Simulation summary

Compound, Case, Method, Remark, Result
Ni at the Σ9 (114)[1-10] symmetric tilt grain boundary in bcc Mo, "substituting for Mo, 4.75 solute atoms per nm²", r²SCAN + Landauer transport, this method missed its lab check on pure metals' clean boundaries, "excess specific resistance relative to the clean boundary 0.157 fΩ m²; specific resistance 1.05 fΩ m²; ⟨R⟩, average electron reflection probability 56.3 %; Landauer–Büttiker conductance per unit area 0.5373 ×10¹⁵ S/m²"
reaction Hdmap* → dmap* + H* on Al-terminated θ-CuAl2(001), "Hdmap: 1-dimethylamino-2-propanol, dmap: 1-dimethylamino-2-propoxide", harmonic transition-state theory on r²SCAN+rVV10//rev-vdW-DF2, the same calculation in rev-vdW-DF2 missed its lab check on barriers, "log₁₀ of the forward rate constant kf (s⁻¹) at 200 °C 11.7; log₁₀ of the forward rate constant kf (s⁻¹) at 300 °C 11.9; log₁₀ of the forward rate constant kf (s⁻¹) at 400 °C 12.1; 300 °C reverse rate constant per site at unit coverages, log10(k/s⁻¹) -1.6; log10 of the reactive sticking probability at 300 °C 0.0"
"initially bare α-quartz SiO2(0001), closed by siloxane bridges, after adsorbing 3.5 HF per nm²", 1.44 nm² cell, r²SCAN+rVV10, "a rebuilt layer, which a real surface needn't reach; from a provisional projection", "mean ICOHP of the intact O–Si back bonds before modification, for surface O bonded to 1 H of the added atoms -9.07 eV; bond-averaged ICOHP for intact back bonds from surface O with 1 added H to neighboring Si, after modification -9.49 eV"
Ru(0001) (clean surface), "reaction [C6H17N2Si]* + RuCpEt(CO)2 → [C6H17N2Si]Ru(C5H5)Et(CO)* + CO (RuCpEt(CO)2 = dicarbonyl(cyclopentadienyl)(ethyl)ruthenium) at a full inhibitor layer of bis(dimethylamino)dimethylsilane (bound by SiMe2(NMe2)2 → SiC6H17N2* + ½ H2; 1.9 per nm²), 1.57 nm² cell, gas at 10 Pa", transition-state theory on r²SCAN+rVV10, not checked against measurements; an unconfirmed saddle; with estimated vibrations, "log10 of the net turnover frequency in s⁻¹ at 150 °C, neglecting competing reactions -23.5; log10 of the net turnover frequency in s⁻¹ at 250 °C, neglecting competing reactions -19.5; log10 of the net turnover frequency in s⁻¹ at 350 °C, neglecting competing reactions -16.9"